At the r²SCAN level, Ni2CuIn (space group Pmmn) shows an occupation n_5p per In atom of 2.6 and an In 5p-band center vs. E_F (occupied states) of -3.80 eV.
At the r²SCAN shifted to the HSE06 gap level, AgZn3F8 (silver zinc fluoride) (space group Cm) shows a RI (long-wavelength limit) of 1.62, an electronic contribution to the dielectric constant of 2.63, a refractive index at a wavelength of 589 nm of 1.73, a Δn (long-wavelength limit) of 0.197, a double refraction for 589 nm light of 0.340 and an absorption threshold for vertical transitions at α = 1 μm⁻¹ of 2.55 eV.
According to r²SCAN, hilgardite (Ca2B5O9Cl·H2O) (space group Cc) has a shortest H–O bond length of 0.96 Å, a shortest B–O bond length of 1.35 Å, a shortest H–Cl bond length of 2.27 Å and a shortest Ca–O bond length of 2.37 Å.
At the r²SCAN level, Pd8B2Sb (space group C2/m) shows a reflectance (λ = 450 nm) of 51 %, a reflectance (λ = 550 nm) of 56 %, a reflectance (λ = 633 nm) of 61 % and a reflectance (λ = 650 nm) of 62 %.
At the HSE level, Cs2UI2Br4 (space group I4/mmm) shows a computed smallest direct band-gap energy E_g,dir of 3.01 eV.
According to r²SCAN, CaBi(BO3)2 (space group R-3) has an occupation n_6s per Bi atom of 1.6, an occupied Bi 6s band center relative to the valence band maximum of -8.76 eV, an occupation n_6p per Bi atom of 1.2, an occupied Bi 6p band center relative to the valence band maximum of -5.19 eV, an occupation n_2p per B atom of 1.0 and an occupied B 2p band center relative to the valence band maximum of -5.07 eV.
At the r²SCAN level, Sc6PtAs2Se3 (space group C2/m) shows a computed bandgap energy of 0.00 eV.
At the r²SCAN+rVV10 level, chalcopyrite copper aluminum ditelluride shows an occupation n_3d per Cu atom of 9.8, an occupied Cu 3d band center relative to the valence band maximum of -2.12 eV, an occupation n_3p per Al atom of 1.8, an occupation n_5s per Te atom of 1.7, an occupied Te 5s band center relative to the valence band maximum of -11.83 eV and an occupation n_5p per Te atom of 4.5.